Calculated properties

DFT (r2SCAN) gives HfZr2Ni2Pt2As4 (Pm) a nearest-neighbour bond length d(Ni–As) of 2.36 Å, a nearest-neighbour bond length d(Pt–As) of 2.46 Å, a nearest-neighbour bond length d(Zr–As) of 2.63 Å and a nearest-neighbour bond length d(Hf–Ni) of 2.75 Å.

DFT (r2SCAN) gives BaZn11 (I41/amd) a V/N of 16.5 Å³ per atom.

DFT (r2SCAN) predicts that orthorhombic PtYCaSi<sub>3</sub> (Imm2) has a CIELAB lightness of 71, a CIELAB a* of 4, a CIELAB b* of -3 and a CIELAB chroma C* of 5.

DFT (r2SCAN) predicts that Na14Cd2O9 (P-3) has a mean Na Bader volume of 9.3 Å³, a mean Cd Bader volume of 19.8 Å³ and a mean O Bader volume of 22.0 Å³.

DFT (r2SCAN) predicts that InAsO4 (Pnma) has a DOS effective mass m<sub>d</sub>* of the conduction band of 0.33 m_e, an effective conduction band density of states (300 K) of 4.8e+18 cm^-3, a gap to the next-higher conduction band of 2.21 eV, an effective mass of holes of 3.0 m_e, a hole DOS mass m<sub>dh</sub> of 8.1 m_e and a valence band effective density of states N<sub>v</sub> at room temperature of 5.8e+20 cm^-3.

r2SCAN+rVV10 predicts that monoclinic C<sub>16</sub>H<sub>16</sub>CdO<sub>10</sub>S (C2) has a C<sub>46</sub> of 3.5 GPa.

DFT (r2SCAN) gives monoclinic MgSc<sub>3</sub>N (P2/m) a modulus of hydrostatic compression of 70.8 GPa.

DFT (r2SCAN) gives tetragonal MgSrSi<sub>2</sub>P<sub>4</sub> (I-4) a V/N of 21.7 Å³ per atom.

DFT (r2SCAN) predicts that orthorhombic Al<sub>2</sub>ZnPt<sub>3</sub>Zr<sub>3</sub> (Amm2) has an absorption cross section per unit volume of a small sphere in water from 400 to 700 nm of 14 μm²/μm³ and an absorption cross section per unit volume of a small sphere in water from 700 to 1350 nm of 4.4 μm²/μm³.

DFT (r2SCAN) predicts that orthorhombic Pt<sub>3</sub>Ba<sub>2</sub>Ge<sub>5</sub> (Ibam) has a free-carrier plasma frequency of 3.26 eV, a root-mean-square Fermi velocity of 4.91 ×10⁵ m/s, an electrical resistivity times electron MFP of 24.5 ×10⁻¹⁶ Ω m², a ħω_p,min of 2.62 eV, a maximum plasma frequency of 3.62 eV and a ρλ product along the best axis of 19.7 ×10⁻¹⁶ Ω m².

r2SCAN+rVV10 predicts that triclinic C<sub>5</sub>H<sub>16</sub>NO<sub>5</sub>P (P-1) has an electron mass 15° off the a-axis of 0.85 m_e, an electron mass 17° off the [1−1−1] direction of 0.94 m_e and an electron mass 8° off the [01−1] direction of 1.1 m_e.

hybrid DFT (HSE06) gives tetragonal V<sub>2</sub>PaInO<sub>8</sub> (I-4) a calculated minimum direct energy gap of 2.26 eV and a calculated E<sub>g</sub>^SOC of 2.18 eV.

DFT (r2SCAN) gives HfVGa (Imma) a formation enthalpy of -0.40 eV/atom.

DFT (r2SCAN) gives MgMnGa (P21/m) a V/N of 17.2 Å³ per atom.

hybrid DFT (HSE06) predicts that monoclinic AgCd<sub>3</sub>C<sub>4</sub>O<sub>12</sub> (C2) has a calculated minimum direct energy gap of 0.51 eV.

DFT (r2SCAN) gives YSc2AuO (P4/mmm) a formation enthalpy of -1.67 eV/atom.

DFT (r2SCAN) gives orthorhombic Ta<sub>7</sub>B<sub>4</sub>C<sub>4</sub> (Immm) a CIELAB lightness of 79, a CIELAB a* of -2, a CIELAB b* of 0.00 and a CIELAB chroma C* of 2.

DFT (r2SCAN) gives monoclinic PtNiAs<sub>4</sub> (P2<sub>1</sub>/c) a C<sub>11</sub> of 304 GPa, a C<sub>12</sub> of 53.0 GPa, a C<sub>13</sub> of 54.0 GPa, a C<sub>22</sub> of 300 GPa, a C<sub>23</sub> of 52.9 GPa and a C<sub>33</sub> of 301 GPa.

DFT (r2SCAN) predicts that Zr6MoRu5 (Cmmm) (remark: metallic, and in good metals electrons carry most of the heat) has a ratio of bulk modulus to shear modulus of 2.21, a longitudinal sound velocity v<sub>L</sub> of 5.73 km s⁻¹, a transverse sound velocity of 3.04 km s⁻¹, a mean sound speed of 3.40 km s⁻¹, a θ<sub>Debye</sub> of 390 K and a glass limit of κ<sub>lat</sub> of 0.98 W m-1 K-1.

hybrid DFT (HSE06) predicts that tetragonal PtY<sub>2</sub>SrO<sub>5</sub> (P4/mbm) has a calculated bandgap of 4.26 eV.

r2SCAN+rVV10 predicts that orthorhombic BiMg<sub>5</sub>Sb<sub>2</sub> (Immm) has a calculated bandgap of 0.00 eV.

r2SCAN shifted to the HSE06 gap gives monoclinic USrRa<sub>2</sub>O<sub>6</sub> (P2<sub>1</sub>/c) an E<sub>onset</sub> (direct absorption, α = 1/μm) of 4.76 eV, a calculated absorption onset energy minus bandgap of 0.60 eV, an E<sub>onset</sub> (direct absorption, α = 10/μm) of 5.14 eV, a 589 nm absorption coefficient due to k-conserving transitions of 0.00 per μm and an ideal solar cell efficiency η (thickness L = 0.5 μm, direct absorption) of 0.0 %.

DFT (r2SCAN) gives orthorhombic Ir<sub>2</sub>Mo (Pnma) a Fermi-level DOS including spin-orbit effects of 0.37 per eV per atom.

hybrid DFT (HSE06) predicts that tetragonal RuSnBa<sub>3</sub>O<sub>7</sub> (I4mm) has a calculated bandgap of 0.00 eV.